Formula; Symmetry; System; Theory; Remark; Result
ZrSn2S5Se; Cm; 2D sheet, 2L; PET-OMat-S+D3(BJ) (machine-learned potential); -; cleaving energy 0.34 J/m^2
LiSc2NbN4; Fmm2; C substituting for N (next to 1 Li, 1 Nb and 4 Sc), 1 in 16; HSE06; doubtful: the k-mesh, or the interpolation on it, may be too coarse; theoretical largest Eg near the Fermi energy 1.549 eV
SrAuSi; P-6m2; Li on the Au site, substituted fraction x = 1/8; PET-OMat-S (machine-learned potential); -; ΔE_sub 1.32 eV
(101)-oriented Mg4AgGa5 surface; P4/mmm; t_film = 11.9 Å; LDA; -; electronic density of states near the Fermi level (within about 0.2 eV) 0.323 states/eV per atom